First-principles data

Formula, Symmetry, Case, Method, Remark, Result
a Si dangling bond (backed by three N) with P in place of the Si near the interface of Si3N4 on the polar faces of GaN, -, "5.1 Å into the amorphous Si3N4 from interface 2, the N face, (000-1), of GaN against Si3N4", HSE06, one site in one model, "total spin moment in charge state -2 0.00 μ_B; shortest interatomic distance from the P atom to a bonded neighbour, N, charge state -2 1.736 Å; Q(P) from IAO analysis, charge state -2 0.36 e"
non-crystalline In–Ga–Zn oxide with [In]:[Ga]:[Zn] = 2:3:1, -, "O atom (bonded to 1 In, 2 Ga and 1 Zn; 2.55 Å from the defect) at interstitial H (charge -1; as H on metal; nearest metals In at 2.0 Å, In at 2.0 Å, Ga at 2.6 Å, Zn at 3.2 Å and In at 3.3 Å)", LAK on r2SCAN geometries, such values missed their lab check; a learned potential made the glass; usually not the lowest form at this charge, ¹⁷O QCC (C_Q) 3.27 MHz
gaseous MoCl4Br, -, name: bromotetrachloromolybdenum, G0W0@ωB97X-D3(BJ)//ωB97X-D3(BJ), not checked against measurements, "binding energy of occupied level 13 counted down from the HOMO, degenerate levels counted once 14.2 eV; binding energy of occupied level 14 counted down from the HOMO, degenerate levels counted once 14.3 eV; binding energy of occupied level 15 counted down from the HOMO, degenerate levels counted once 14.4 eV; binding energy of occupied level 16 counted down from the HOMO, degenerate levels counted once 14.9 eV; binding energy of occupied level 17 counted down from the HOMO, degenerate levels counted once 24.5 eV; binding energy of occupied level 18 counted down from the HOMO, degenerate levels counted once 24.7 eV"
monoclinic HfO2, P21/c, "Ca on Hf's site next to Ti on Hf's site, in its lowest form at each charge", r2SCAN, not checked against measurements, "relaxation volume for q = -2, EF at the VBM 6.2 Å3; relaxation volume for q = -2, EF at the CBM 4.5 Å3; strain derivative of the defect formation energy, dE_f/dε, for biaxial tension in the (001) plane, q = -2, EF at the VBM -90 meV/%; strain derivative of the defect formation energy under uniaxial tension along [100], charge state -2, Fermi level at the VBM -107 meV/%"
monoclinic gallium oxide, -, "Ga-site Mg neighboring Ga-site Zn (MgGa–ZnGa), charge 0, spin 1, on the Ga site with 4 O at a mean 1.84 Å and the Ga site with 6 O at a mean 2.00 Å, about C1 symmetry, nucleus: Zn with 4 O at 1.86 to 2.01 Å, part of the defect, 1.98 Å from the atom with the most spin", r2SCAN on HSE06 geometries, the ground state is unsure; the isotropic part lacks core polarization, isotropic hyperfine coupling constant of ⁶⁷Zn -13.8 MHz; ⁶⁷Zn dipolar hyperfine coupling T (A∥ = a_iso + 2T) 1.27 MHz
product complex (PC) for the ligand exchange WBr5(g) + SiH(CH3)3(g) → WHBr4(g) + SiBr(CH3)3(g), -, doublet state, ωB97X-D3(BJ), -, scissile W–Br bond distance 2.77 Å; W-Br MBO (bond broken on reaction) 0.41; scissile Si–H bond distance 2.85 Å; Si-H MBO (bond broken on reaction) 0.00; W–H distance (bond formed in the reaction) 1.68 Å; MBO of the W–H bond that forms in the reaction 0.89
Sc at the Σ3 (110) twist grain boundary in bcc Mo, -, "substituting for Mo, 1.19 solute atoms per nm²", r2SCAN, the solute's site lies off the boundary plane; the solute changed the boundary's structure, "smallest distance between an scandium atom and any molybdenum atom 2.73 Å; scandium solute charge by Bader partitioning 1.37 e; Δδn (normal expansion, relative to clean GB) 0.03 Å"
H-covered Ge(110), -, "reaction H* + H* → H2(g) (recombinative desorption) at two top atoms that face each other across a trough (Ge-H and Ge-H), 1.36 nm² cell", r2SCAN+rVV10, -, transition-state interatomic distance of the H–H bond made in the reaction 0.77 Å; TS bond length of the shorter of the two Ge–H bonds that are cleaved 2.51 Å; TS bond length of the longer of the two Ge–H bonds that are cleaved 2.51 Å; lower bound on the size of the imaginary frequency along the reaction coordinate at the TS 222 cm⁻¹
atomic Ru adsorbed on Ru/Si-terminated CsCl-type RuSi(110) precovered with 14.4 Ru per nm², -, lateral cell area: 0.97 nm², rev-vdW-DF2, this method missed its lab check on clean surfaces; the surface itself rearranges; the program warned about an electronic state, formation energy with solid elemental Ru as reference -0.20 eV; ΔE_ads relative to the clean surface (positive = weaker adsorption) -2.06 eV
CoCl2 on Al/Co-terminated CoAl(110) with 14.3 preadsorbed Al atoms/nm², -, lateral cell area: 0.91 nm², rev-vdW-DF2, an adsorbed state may be short-lived; it may split as it lands, sum of net atomic Bader charges over the adsorbate -3.16 e; ΔΦ (after minus before adsorption) 0.79 eV; highest-frequency harmonic mode of the adsorbate 297 cm⁻¹
HZO (HfZrO4), Pc, "Hf-site Ta (TaHf), polar orthorhombic phase, Hf and Zr in alternate (001) planes, charge 0, spin 1/2, about C1 symmetry, nucleus: Zr with 7 O at 2.04 to 2.26 Å, 3.92 Å from the atom with the most spin", DD-PBE0 on HSE06 geometries, not checked against measurements, quadrupole interaction constant eQV_zz/h for zirconium-91 17.2 MHz
W, Im-3m, "Re on W's site at the 1/2⟨111⟩ 71° mixed dislocation, Burgers vector 1/2⟨111⟩, line along ⟨111⟩, glide plane (110), one defect per 8.2 Å of line", PBEsol, -, nearest-neighbor distance of Re at the dislocation core 2.47 Å; net charge of Re at the dislocation core from Löwdin population analysis 0.18 e; separation between the most favourable binding site and the centre of the dislocation core 1.3 Å; percentage excess in Voronoi volume at its preferred site in the pristine core -3.1 %